DFT results

ZnAuF3 in P-1 was studied in r²SCAN, where its enthalpy of formation equals -1.83 eV/atom. Within r²SCAN, NbV2Mn4Ga in I4/mmm is found to have a net magnetic moment μ of 0.52 μB/atom. Within r²SCAN, CoNi7 in Fm-3m is found to have a maximum local magnetic moment of 1.96 Bohr magnetons, a μ_0M_s of 0.95 T, an absolute spin polarisation at the Fermi level of 72 % and a magnetic energy difference ΔE = E_other − EFM (lowest-energy other order) of 38 meV per magnetic atom. Sr2ZnSiS5 in Pbca was studied in PET-MAD, harmonic, on a structure that the potential relaxed and DFT didn't, where its MLIP-predicted lowest ω_opt(Γ) (< 0 if imaginary) equals 49 cm^-1, its highest zone-centre mode wavenumber from an ML force field neglecting LO/TO splitting equals 539 cm^-1, its lowest vibrational wavenumber among modes that double the unit cell (machine-learned force field, negative when imaginary) equals 48 cm^-1, its MLIP minimum phonon frequency ω_min (negative if imaginary, otherwise 0) equals 0 cm^-1, its maximum phonon frequency (machine-learning potential) equals 539 cm^-1 and its average phonon frequency from a machine-learning interatomic potential equals 215 cm^-1. Within r2SCAN+U, SrV2O5 in Cccm is found to have a G of 39 GPa and a Young's modulus of 102 GPa. AcMn2P2 in I4/mmm was studied in r²SCAN, where its enthalpy of formation equals -1.03 eV/atom. Bi2AlO5 in P1 (no spin) was studied in r2SCAN+U+rVV10, where its enthalpy of formation equals -1.92 eV/atom. Within r2SCAN+rVV10, BiGaO2(CO3) in Cmcm is found to have an enthalpy of formation of -1.54 eV/atom. Fr2NiFeO4 in P21/m was studied in r2SCAN+U, where its bulk elastic modulus equals 73 GPa. Within r2SCAN+rVV10, Cu2ZnAs2 in P1 is found to have a theoretical density of 6.23 g/cm³, an energy above the convex hull of competing phases of 58 meV atom⁻¹, a cohesive energy of 3.28 eV/atom and a DOS(EF) of 0.14 per eV per atom. Sr3CaMn2W2O12 in P1 was studied in r2SCAN+U, where its volume equals 12.8 Å³/atom. Hg5W18O54 in Cm was studied in HSE06, where its calculated band gap in the presence of spin-orbit coupling equals 0.70 eV. BaNbN2 in P4/nmm was studied in r²SCAN, where its maximum local magnetic moment equals 0.08 Bohr magnetons, its μ_0M_s equals 0.00 T, its absolute spin polarisation at the Fermi level equals 0.00 % and its magnetic energy difference ΔE = E_other − EFM (lowest-energy other order) equals -10 meV per magnetic atom. Ge2Se5 in C2221 was studied in r2SCAN+rVV10, where its theoretical density equals 4.64 g/cm³, its energy above the convex hull of competing phases equals 31 meV atom⁻¹ and its cohesive energy equals 3.32 eV/atom. Within r2SCAN+rVV10, SmBe2ScS5 in Pnma (remark: 4f levels left out) is found to have a calculated VBM–CBM gap of 1.14 eV. Within r2SCAN+rVV10, Cu2CdSiS4 in I-42m is found to have a bulk elastic modulus of 85 GPa. Ti2MnFeRu4 in P4/mmm was studied in r²SCAN, where its enthalpy of formation equals -0.41 eV/atom. LiCu3Ni2Ge2S8 in P2 was studied in r²SCAN, where its maximum local magnetic moment equals 1.29 Bohr magnetons, its μ_0M_s equals 0.00 T and its magnetic energy difference ΔE = E_other − EFM (lowest-energy other order) equals -20.6 meV per magnetic atom. Within diffusion Monte Carlo on cohesion (with LDA's fixed nodes), Ca2C3 in C2/m is found to have a cohesive energy E_coh from diffusion quantum Monte Carlo of 5.48 eV/atom. The (103) surface of MnS2 in I-42d was studied in r2SCAN+rVV10, where its surface energy γ equals 0.22 J/m². Within r²SCAN, FeTa3N6 in P1 is found to have a theoretical density of 9.16 g/cm³, an energy above the convex hull of competing phases of 75 meV atom⁻¹, a cohesive energy of 6.70 eV/atom and a DOS(EF) of 0.08 per eV per atom. Within r2SCAN+rVV10, Pt2In2Te5 in I4/mmm is found to have a volume of 27.8 Å³/atom. A (10-14) slab of MgTi4Mn2 in R-3m was studied in r²SCAN, where its work function Φ equals 3.29 eV. Within r²SCAN, Ba2TaO5 in P1 is found to have a theoretical density of 6.69 g/cm³, an energy above the convex hull of competing phases of 50 meV atom⁻¹ and a cohesive energy of 6.29 eV/atom. Within r²SCAN, MgAl2Se4 in C2/m is found to have a theoretical density of 4.36 g/cm³ and a cohesive energy of 3.79 eV/atom. Within r2SCAN+U, by a search for non-collinear orders, Fe2W2O9 in Cmc21 is found to have a total magnetization from a noncollinear calculation of 0.00 μB per formula unit. Within r²SCAN, ZrZn5 in P6/mmm is found to have a volume of 15.4 Å³/atom. Ge2S3F2 in P-3c1 was studied in r2SCAN+rVV10, where its calculated VBM–CBM gap equals 2.65 eV. MgBe4Se5 in Cc was studied in r2SCAN+rVV10, where its volume equals 18.7 Å³/atom. CaMg3Nb5 in P3m1 was studied in r²SCAN, where its enthalpy of formation equals 0.37 eV/atom. K8Pb2O7(O2) in P1 was studied in GW (G₀W₀@HSE06), where its calculated VBM–CBM gap equals 4.27 eV. Measurements on Cr2O3 (R-3c) find a density of 5.22 g/cm³ (eskolaite). Within PBEsol, Cr2O3 in R-3c is found to have a theoretical density of 5.43 g/cm³ and an energy above the convex hull of competing phases of -108 meV atom⁻¹.